## Sr3Ru2O5Br2 [I4/mmm]
MACE-MPA-0 (machine-learned potential) results
lowest ω$_{opt}$(Γ) (< 0 if imaginary): -168.6 1/cm

## orthorhombic Mo$_2$C, pressure: 5 GPa
DFT-LDA results
lowest ω$_{opt}$(Γ) (< 0 if imaginary): 149.1 1/cm

## B$_2$PN [P$\bar{4}$m2]
GGA-PBE results
lowest ω$_{opt}$(Γ) (< 0 if imaginary): 411.3 1/cm

## HfTi$_3$V$_2$N$_6$ (hafnium titanium vanadium nitride) [Pmm2]
GFN1-xTB (tight binding) results
lowest ω$_{opt}$(Γ) (< 0 if imaginary): 106.5 1/cm

## W$_3$ZrSe$_8$ (tungsten zirconium selenide) [P$\bar{6}$m2]
GFN1-xTB (tight binding) results
lowest ω$_{opt}$(Γ) (< 0 if imaginary): 12.89 1/cm

## wurtzite CdSe, biaxial ε$_∥$ = +2.4%, (0001) plane
bond-order (force field) results
lowest ω$_{opt}$(Γ) (< 0 if imaginary): 62.11 1/cm

## Ag$_2$PbHfS$_4$ (silver lead hafnium sulfide) [C2/m]
PET-OMat-S (machine-learned potential) results
lowest ω$_{opt}$(Γ) (< 0 if imaginary): 34.33 1/cm

## Nb-Ga compound NbGa$_2$ [P6/mmm]
PET-OMAD-S (machine-learned potential) results
lowest ω$_{opt}$(Γ) (< 0 if imaginary): 81.06 1/cm

## Cd$_5$S$_3$Se$_2$ [R3m], biaxial ε$_∥$ = +2%, (0001) plane
r²SCAN results
lowest ω$_{opt}$(Γ) (< 0 if imaginary): 26.27 1/cm

## NiWO4 [P2/c], +3% uniaxial strain along [100]
r²SCAN results
remark: not the ground state
lowest ω$_{opt}$(Γ) (< 0 if imaginary): 94.50 1/cm

## InAuSb$_2$ (indium gold antimonide) [P3m1]
PET-OMat-S (machine-learned potential) results
lowest ω$_{opt}$(Γ) (< 0 if imaginary): 38.21 1/cm

## GeSiO$_4$ [Pmn2$_1$], sheared by +3% between the [001] and [100] axes
CHGNet 0.3.0 (machine-learned potential) results
lowest ω$_{opt}$(Γ) (< 0 if imaginary): 155.4 1/cm

## wurtzite AlN, uniaxial strain ∥ [11$\bar{2}$0]: +0.8%
GGA-PBEsol results
lowest ω$_{opt}$(Γ) (< 0 if imaginary): 235.3 1/cm
⟨ε$_∞$⟩: 4.571
experimental value: unstrained AlN (P63mc): electronic permittivity 4.6

## Co-Cu compound CoCu [Cmmm]
PET-OMat-S (machine-learned potential) results
lowest ω$_{opt}$(Γ) (< 0 if imaginary): -70.88 1/cm

## SnSiGe$_2$ [Pmm2], pressure: 3 GPa
GFN1-xTB (tight binding) results
lowest ω$_{opt}$(Γ) (< 0 if imaginary): 22.16 1/cm

## tetragonal SrC2 [I4/mmm]
GGA-PBEsol results
lowest ω$_{opt}$(Γ) (< 0 if imaginary): 194.7 1/cm

## rhombohedral graphite (C), (0001) in-plane biaxial strain of +2%, no out-of-plane cell relaxation
r²SCAN+rVV10 results
lowest ω$_{opt}$(Γ) (< 0 if imaginary): 874.9 1/cm

## 1T-PtSe$_2$
DFT-LDA results
lowest ω$_{opt}$(Γ) (< 0 if imaginary): 164.6 1/cm

## SnSi$_3$ (tin silicide) [Fmm2]
DFT-LDA results
lowest ω$_{opt}$(Γ) (< 0 if imaginary): 98.40 1/cm

## La5Pb3Br [P63/mcm], on the lattice of La5Pb3Cl
GGA-PBEsol results
lowest ω$_{opt}$(Γ) (< 0 if imaginary): 35.68 1/cm

## SnGeTe$_2$ [R$\bar{3}$m], biaxial ε$_∥$ = +3.6%, (0001) plane
GGA-PBEsol results
lowest ω$_{opt}$(Γ) (< 0 if imaginary): -72.41 1/cm

## Ge2Si [I-4m2], -1% biaxial strain in the (001) plane
GGA-PBEsol results
lowest ω$_{opt}$(Γ) (< 0 if imaginary): 77.52 1/cm

## Sr2Cd4TlIn [R-3m]
PET-OMAD-S (machine-learned potential) results
lowest ω$_{opt}$(Γ) (< 0 if imaginary): 35.35 1/cm

## InGaAlSb3 [P3m1]
MACE-MPA-0 (machine-learned potential) results
lowest ω$_{opt}$(Γ) (< 0 if imaginary): 38.41 1/cm

## CuAu-ordered GaAlN2 [P-4m2]
vdW-DF results
lowest ω$_{opt}$(Γ) (< 0 if imaginary): 248.6 1/cm

## Mo$_4$SSe$_4$Te$_3$ [P3m1]
PBE+D3(BJ) results
lowest ω$_{opt}$(Γ) (< 0 if imaginary): 19.79 1/cm

## PbSnSb$_2$ (lead tin antimonide) [R3m]
MACE-MPA-0 (machine-learned potential) results
lowest ω$_{opt}$(Γ) (< 0 if imaginary): 25.52 1/cm

## MgZnO$_2$ (magnesium zinc oxide) [P$\bar{4}$m2]
GGA-PBE results
lowest ω$_{opt}$(Γ) (< 0 if imaginary): 181.4 1/cm
⟨ε$_∞$⟩: 3.766

## NbAlN$_2$ (niobium aluminum nitride) [P$\bar{3}$m1]
GGA-PBE results
lowest ω$_{opt}$(Γ) (< 0 if imaginary): 206.7 1/cm

## TaVS$_5$ (tantalum vanadium sulfide) [I4mm]
PET-MAD-S 1.6 (machine-learned potential) results
lowest ω$_{opt}$(Γ) (< 0 if imaginary): -89.78 1/cm

## Mg-Al compound MgAl$_2$ [Fd$\bar{3}$m]
GGA-PBEsol results
lowest ω$_{opt}$(Γ) (< 0 if imaginary): 114.2 1/cm

## Pd-In-Cu-Sn compound Pd$_3$In$_2$CuSn$_2$ [Pmm2]
MACE-MPA-0 (machine-learned potential) results
remark: doubtful: it relaxed to a cell whose proportions differ from the given one's by over 8%
lowest ω$_{opt}$(Γ) (< 0 if imaginary): 26.01 1/cm